According to r2SCAN+rVV10, triclinic Ga1 Se2 (P-1, #2) has a crystal density of 4.92 g/cm3, an energy above the lowest-energy combination of other phases of 89 meV/atom and a cohesive energy of 3.30 eV per atom.

According to r2SCAN+rVV10, orthorhombic Al1 La2 Zn5 (Cmcm, #63) has a crystal density of 6.34 g/cm3, an energy above the lowest-energy combination of other phases of 25 meV/atom, a cohesive energy of 2.97 eV per atom and a total density of states (TDOS) at E<sub>F</sub> of 0.54 per eV per atom.

At the r2SCAN meta-GGA level, orthorhombic Ga1 Ge3 Ti2 (Amm2, #38) shows a crystal density of 6.69 g/cm3, an energy above the lowest-energy combination of other phases of 4 meV/atom, a cohesive energy of 4.43 eV per atom and a total density of states (TDOS) at E<sub>F</sub> of 0.31 per eV per atom.

According to r2SCAN meta-GGA, monoclinic Mg2 O5 Te1 (C2/c, #15) has a crystal density of 4.83 g/cm3, an energy above the lowest-energy combination of other phases of 11 meV/atom and a cohesive energy of 4.61 eV per atom.

According to r2SCAN+rVV10, monoclinic Ho6 P5 (C2/m, #12) has a crystal density of 7.32 g/cm3, an energy above the lowest-energy combination of other phases of 3 meV/atom and a total density of states (TDOS) at E<sub>F</sub> of 0.22 per eV per atom.

According to r2SCAN meta-GGA, B11 TiAu (P4/nmm) has a crystal density of 12.08 g/cm3, an energy above the lowest-energy combination of other phases of 6 meV/atom, a cohesive energy of 4.52 eV per atom and a total density of states (TDOS) at E<sub>F</sub> of 0.51 per eV per atom.

According to r2SCAN+rVV10, trigonal Bi1 Sb2 Te3 (P-3m1, #164) has a crystal density of 6.92 g/cm3, an energy above the lowest-energy combination of other phases of 7 meV/atom, a cohesive energy of 2.74 eV per atom and a total density of states (TDOS) at E<sub>F</sub> of 0.02 per eV per atom.

At the r2SCAN meta-GGA level, L11 NiCu (R-3m, #166) shows a crystal density of 9.33 g/cm3, an energy above the lowest-energy combination of other phases of 39 meV/atom, a cohesive energy of 4.23 eV per atom and a total density of states (TDOS) at E<sub>F</sub> of 0.58 per eV per atom.